First-principles data

Task: estimate the r2SCAN + SOC result for CuAlHfS4 in Imma, no. 74 (remark: The undoped crystal's own electrons and holes change the coefficient by 10 μV/K or more up to 10¹⁹ per cm³ at 600 K and up to 10²⁰ at 900 K, and the second set's often at heavier doping and lower temperature too. Those values, of which some even have their sign reversed, hang on the gap, and on giving electrons and holes the same relaxation time. r2SCAN usually makes a gap too narrow. HSE06 gives these bands a gap of 1.08 eV).
Answer: σ/τ at zero doping and T = 300 K 0.0010 ×10¹⁸ per Ω m s, σ/τ at zero doping and T = 600 K 0.12 ×10¹⁸ per Ω m s and σ/τ at zero doping and T = 900 K 0.78 ×10¹⁸ per Ω m s

Q: What does r2SCAN + SOC give for electrons in Al5P3S3 in Pmm2, no. 25?
A: The S (300 K, doping 1e+18 cm⁻³) is -446 μV K⁻¹, the S (300 K, doping 1e+19 cm⁻³) is -255 μV K⁻¹, the S (300 K, doping 1e+20 cm⁻³) is -106 μV K⁻¹ and the S (300 K, doping 1e+21 cm⁻³) is -30 μV K⁻¹.

Task: estimate the r2SCAN and r2SCAN+rVV10 result for AsSeS in P21, no. 4.
Answer: static k value 8.4

Q: What does r2SCAN give for BaMg2(AsO4)2 in R-3, no. 148?
A: The root-mean-square displacement of barium along the c axis at 298 K is 0.114 Å, the √⟨u_⊥c²⟩ of Ba at 298 K is 0.104 Å, the root-mean-square displacement of magnesium along the c axis at 298 K is 0.096 Å, the √⟨u_⊥c²⟩ of Mg at 298 K is 0.069 Å, the root-mean-square displacement of arsenic along the c axis at 298 K is 0.078 Å and the √⟨u_⊥c²⟩ of As at 298 K is 0.064 Å.

Task: estimate the HSE06 + SOC result for SrInAsO in P63mc, no. 186.
Answer: intrinsic carrier concentration ni at T = 900 K 7.3e+14 cm⁻³

Q: What does r2SCAN + SOC give for electrons in BaSr2As4 in Fdd2, no. 43 (remark: The undoped crystal's own electrons and holes change the coefficient by 10 μV/K or more up to 10¹⁹ per cm³ at 900 K, and the second set's often at heavier doping and lower temperature too. Those values hang on the gap, and on giving electrons and holes the same relaxation time. r2SCAN usually makes a gap too narrow. HSE06 gives these bands a gap of 1.11 eV)?
A: The S (300 K, doping 1e+18 cm⁻³) is -450 μV K⁻¹, the S (300 K, doping 1e+19 cm⁻³) is -256 μV K⁻¹, the S (300 K, doping 1e+20 cm⁻³) is -95 μV K⁻¹ and the S (300 K, doping 1e+21 cm⁻³) is -43 μV K⁻¹.

Task: estimate the r2SCAN result for TaRuAs in F-43m, no. 216 (for T = 600 K).
Answer: phononic part of the thermal conductivity 13 W m⁻¹ K⁻¹, isotopically pure κph 13 W m⁻¹ K⁻¹, phonon thermal conductivity for a grain size of 100 nm 9.0 W m⁻¹ K⁻¹, thermal diffusivity due to phonons 5.6 mm²/s, volumetric heat capacity at constant volume 2.34 MJ/(m³ K) and heat-capacity-weighted anharmonic phonon linewidth as a percentage of frequency 0.79

Q: What does r2SCAN give for TmAgSn in P63mc, no. 186?
A: The temperature coefficient of resistivity at 300 K is 0.35 % per K, the specific electrical resistance at 77 K is 5.5 μΩ cm, the resistivity of a 8 nm nanowire along the most favorable of the three axes at 300 K is 74 μΩ cm, the 300 K current-weighted mean free path of conduction electrons is 27 nm, the Drude lifetime τD at T = 300 K is 41 fs and the electronic part of the thermal conductivity at 300 K derived from the electrical resistivity via the W–F law is 26 W m⁻¹ K⁻¹.

Task: estimate the r2SCAN + SOC result for electrons in SrAg2GeS4 in I222, no. 23 (remark: The undoped crystal's own electrons and holes change the coefficient by 10 μV/K or more up to 10¹⁸ per cm³ at 900 K, and the second set's often at heavier doping and lower temperature too. Those values hang on the gap, and on giving electrons and holes the same relaxation time. r2SCAN usually makes a gap too narrow. HSE06 gives these bands a gap of 1.41 eV).
Answer: S (300 K, doping 1e+18 cm⁻³) -333 μV K⁻¹, S (300 K, doping 1e+19 cm⁻³) -154 μV K⁻¹ and S (300 K, doping 1e+20 cm⁻³) -66 μV K⁻¹

Q: What does r2SCAN give for Zn2GeO4 in R-3?
A: The average on-site IFC (Zn) is 188 N/m, the average on-site IFC (Ge) is 586 N/m and the average on-site IFC (O) is 264 N/m.

Q: What does r2SCAN give for Sc2MgIr4Ga in P4/mmm?
A: The electrical resistivity along the a axis at 300 K is 6.1 μΩ cm and the resistivity parallel to c at 300 K is 6.1 μΩ cm.

Task: estimate the r2SCAN+rVV10 result for RbYTe2 in P63/mmc.
Answer: root-mean-square displacement of rubidium along the c axis at 298 K 0.126 Å, √⟨u_⊥c²⟩ of Rb at 298 K 0.143 Å, root-mean-square displacement of yttrium along the c axis at 298 K 0.112 Å, √⟨u_⊥c²⟩ of Y at 298 K 0.098 Å, root-mean-square displacement of tellurium along the c axis at 298 K 0.104 Å and √⟨u_⊥c²⟩ of Te at 298 K 0.103 Å

Q: What does r2SCAN + SOC give for LaIrO3 in Pnma, no. 62 (remark: The undoped crystal's own electrons and holes change the coefficient by 10 μV/K or more up to 10¹⁹ per cm³ at 900 K, and the second set's often at heavier doping and lower temperature too. Those values hang on the gap, and on giving electrons and holes the same relaxation time. r2SCAN usually makes a gap too narrow. HSE06 gives these bands a gap of 2.16 eV)?
A: The intrinsic Seebeck coefficient at 600 K with DOS scattering is 184 μV K⁻¹ and the intrinsic Seebeck coefficient at 900 K with DOS scattering is 54 μV K⁻¹.

Q: What does r2SCAN + SOC give for electrons in AgCuIn2Te2Se2 in C2, no. 5 (remark: The undoped crystal's own electrons and holes change the coefficient by 10 μV/K or more up to 10¹⁸ per cm³ at 600 K and up to 10¹⁹ at 900 K, and the second set's often at heavier doping and lower temperature too. Those values hang on the gap, and on giving electrons and holes the same relaxation time. r2SCAN usually makes a gap too narrow. HSE06 gives these bands a gap of 0.65 eV)?
A: The largest ratio of power factor to scattering time at 300 K is 0.67 ×10¹⁰ W/(m K² s), the largest ratio of power factor to scattering time at 600 K is 2.8 ×10¹⁰ W/(m K² s) and the largest ratio of power factor to scattering time at 900 K is 7.2 ×10¹⁰ W/(m K² s).

Task: estimate the r2SCAN+rVV10 result for SrAu2Se2 in I41/amd (at 300 K).
Answer: a-axis phonon thermal conductivity κph 1.5 W m⁻¹ K⁻¹, κL,b 1.5 W m⁻¹ K⁻¹ and lattice thermal conductivity along the c axis 0.39 W m⁻¹ K⁻¹

Q: What does HSE06 + SOC give for electrons in BaLaCuSe2S in Cmcm, no. 63?
A: The S (900 K, doping 1e+18 cm⁻³) is -557 μV K⁻¹, the S (900 K, doping 1e+19 cm⁻³) is -360 μV K⁻¹ and the S (900 K, doping 1e+20 cm⁻³) is -174 μV K⁻¹.

Q: What does r2SCAN+rVV10 and r2SCAN give for Ga4Sb3As in P-43m?
A: The elastic modulus c11 is 94.6 GPa, the elastic modulus c12 is 42.1 GPa and the elastic modulus c44 is 46.9 GPa.

Task: estimate the r2SCAN+U and HSE06 result for Mn2GaCrO6 in P1, no. 1 (remark: signs depend on the cell's orientation).
Answer: d21 2.1 pC/N, d22 -1.9 pC/N, d23 1.5 pC/N, d24 -9.3 pC/N, d25 0.0 pC/N and d26 -7.7 pC/N

Task: estimate the r2SCAN result for SrUO4 in R-3m.
Answer: electronic part of the relative permittivity (εel) 5.63, vibrational part of the static dielectric constant 13.7, index of refraction (n) 2.37, birefringence δ 0.370, reflectance in the transparent region below the gap 0.166 and optical polarizability 11.9 Å³ per formula unit

Q: What does HSE06 + SOC give for electrons in Rb3SiF7 in P4/mbm?
A: The S (600 K, doping 1e+18 cm⁻³) is -495 μV K⁻¹, the S (600 K, doping 1e+19 cm⁻³) is -300 μV K⁻¹ and the S (600 K, doping 1e+20 cm⁻³) is -124 μV K⁻¹.

Task: estimate the r2SCAN result for M-type lutetium tantalate in C2/c, no. 15.
Answer: highest polar LO phonon frequency 832 cm⁻¹

Q: What does r2SCAN give for Sr4Cu2WMoO12 in P4/m, no. 83 (for T = 300 K)?
A: The cubic force at classical thermal amplitudes (% of harmonic) is 16, the percentage share of four-phonon interactions in the scattering of heat-conducting phonons is 12 and the 100 × κC/(κP + κC) is 24.

Q: What does r2SCAN give for LaIrAs in I41md, no. 109?
A: The D(EF) with spin-orbit interaction is 0.56 per eV per atom.

Task: estimate the r2SCAN+U result for V2OF5 in P1 (at 300 K).
Answer: cubic force at classical thermal amplitudes (% of harmonic) 20, percentage share of four-phonon interactions in the scattering of heat-conducting phonons 9 and 100 × κC/(κP + κC) 6

Task: estimate the r2SCAN+U result for MgMnGe2O6 in C2/c, no. 15.
Answer: phonon cutoff frequency 885 cm⁻¹, highest long-wavelength LO phonon frequency ωLO 867 cm⁻¹, DOS-weighted average phonon frequency ωav 395 cm⁻¹, Debye temperature from the mean phonon frequency 759 K, maximum phonon gap width Δω_max 115 cm⁻¹ and zero-point vibrational energy 73.5 meV atom⁻¹

Q: What does r2SCAN give for Rb2KHoF6 in Fm-3m (remark: has imaginary modes; without LO-TO splitting)?
A: The top zone-centre optical mode is 518 cm⁻¹.

Task: estimate the PBEsol result for Co5Ge in Cmmm, no. 65.
Answer: intrinsic resistivity at 300 K 14.0 μΩ cm

Task: estimate the r2SCAN result for ZnPdF6 in R-3, no. 148.
Answer: average vibrational frequency of the zinc atoms 186 cm⁻¹, average vibrational frequency of the palladium atoms 279 cm⁻¹ and average vibrational frequency of the fluorine atoms 324 cm⁻¹

Q: What does r2SCAN give for AgGa5S8 in P-42m, no. 111 (for T = 300 K)?
A: The cubic force at classical thermal amplitudes (% of harmonic) is 18, the percentage share of four-phonon interactions in the scattering of heat-conducting phonons is 14 and the 100 × κC/(κP + κC) is 4.

Task: estimate the r2SCAN result for Bi14MoO24 in P1, no. 1.
Answer: refractive index for light polarized at θ = 76° from z and φ = −97° from x 2.268, refractive index for light polarized at θ = 87° from z and φ = 172° from x 2.272 and refractive index for light polarized at θ = 14° from z and φ = 69° from x 2.291

Task: estimate the r2SCAN result for ordered In1.5Ga0.5O3 in R-3, no. 148.
Answer: dω/dP of the highest-frequency phonon 5.4 cm-1/GPa, mode Grüneisen parameter γ of the highest optical phonon 1.41, lowest Grüneisen parameter among modes from 50 cm-1 upward 0.3 and B0 177 GPa

Q: What does r2SCAN give for Ag3SbS4 in Pmn21, no. 31?
A: The Fröhlich coupling constant α for electrons is 0.259, the Eb (electron polaron) is 6.5 meV, the m*_pol (electron) is 0.13 m_e, the hole Fröhlich parameter αh is 0.619, the hole-polaron binding energy Eb is 16 meV and the average longitudinal optical (LO) phonon energy is 25 meV.